First-principles data

Q: What does r²SCAN with semicore states give for a Zn atom (bonded to 4 O at 1.89 to 2.07 Å) in InGaZnO4 (amorphous) (melt-quench model no. 4, without defects) (remark: such values missed their lab check; a learned potential made the glass)?
A: The electric quadrupole interaction constant C_Q(⁶⁷Zn) is -21.1 MHz.